Computed values

## hexagonal Al$_{2}$Fe$_{3}$La (P6/mmm, #191)
r²SCAN results
La 5d orbital occupancy per atom: 2.7
DOS-weighted average of E − E$_{F}$ over occupied La 5d states: -2.11 eV
La 4f orbital occupancy per atom: 0.2
DOS-weighted average of E − E$_{F}$ over occupied La 4f states: -1.60 eV
Fe 3d orbital occupancy per atom: 6.7
DOS-weighted average of E − E$_{F}$ over occupied Fe 3d states: -2.36 eV